Computed values

* amorphous InGaZnO4 of low density (4.75 g/cm³), O atom (neighbours Ga at 1.83 Å (which has 4 O), Ga at 1.84 Å (4 O), Zn at 2.03 Å (4 O)), defect-free, quenched sample 2: r2SCAN meta-GGA (remark: not checked against measurements; a learned potential made the glass) initial-state O 1s core-level binding energy shift relative to the O average in the defect-free film 0.45 eV